First-principles data

Formula	Functional	Remark	Electronic dielectric constant	Total static dielectric constant
glassy TiO₂-Bi₂O₃ (molar ratio 93.6:6.4)	r2SCAN+rVV10	a learned potential made the glass	5.65	35.2
glassy Ge₄₇Se₃₄In₁₉	r2SCAN+rVV10	a learned potential made the glass	20.8	33.8
glassy In₂O₃-Al₂O₃-SiO₂ (molar ratio 71.6:11.9:16.5)	r2SCAN+rVV10	a learned potential made the glass	3.99	14.6
amorphous Sn36In28Zn18Zr18 oxide	r2SCAN+rVV10	a learned potential made the glass	4.38	16.4
glassy (PbO)₀.₂₇₄(Bi₂O₃)₀.₀₃₉(SiO₂)₀.₆₈₇	r2SCAN+rVV10	a learned potential made the glass	2.95	9.54
glassy B₀.₄₈C₀.₀₈N₀.₃₉H₀.₀₅ (3.013 g/cc)	r2SCAN+rVV10	a learned potential made the glass; the glass is under strong stress	5.77	10.5
glassy HfO₂-Ta₂O₅-La₂O₃ (molar ratio 85.7:11.4:2.9)	r2SCAN+rVV10	a learned potential made the glass	4.39	20.2
glassy HfO₂-Al₂O₃-SiO₂-ZrO₂ (molar ratio 41.4:18.3:30.8:9.5)	r2SCAN+rVV10	a learned potential made the glass	3.30	10.8